Simulation summary

Compound	Case	Functional	Remark	Result
reaction Rh(acac)3* + H* → Rh(acac)2* + Hacac* on Rh(211) precovered with 10.1 H per nm²	1.78 nm² cell, Hacac: acetylacetone (enol), acac: acetylacetonate	harmonic transition-state theory on r2SCAN+rVV10//rev-vdW-DF2	the same calculation in rev-vdW-DF2 missed its lab check on clean surfaces' barriers; the energy of spin polarization is rev-vdW-DF2's; the barrier may be too low, as DFT didn't follow the whole path; a lower path may have been missed; only an estimate, as no saddle converged; the slab's lower magnetic state isn't used; may be too fast, as any rise to the separated fragments isn't counted	base-10 logarithm of the per-site forward rate constant in s⁻¹ at 200 °C and unit coverages -10.5; base-10 logarithm of the per-site forward rate constant in s⁻¹ at 300 °C and unit coverages -6.4; base-10 logarithm of the per-site forward rate constant in s⁻¹ at 400 °C and unit coverages -3.4
the reaction HCOOH* → HCOO* + H* on Ru(0001) precovered with 9.8 O per nm²	1.02 nm² cell	harmonic transition-state theory on rev-vdW-DF2	this method missed its lab check on clean surfaces' barriers	log₁₀ of the forward rate constant kf (s⁻¹) at 200 °C 6.5; log₁₀ of the forward rate constant kf (s⁻¹) at 300 °C 7.5; log₁₀ of the forward rate constant kf (s⁻¹) at 400 °C 8.2; log10 of the backward rate constant in site⁻¹ s⁻¹ at 300 °C and unit coverages 4.4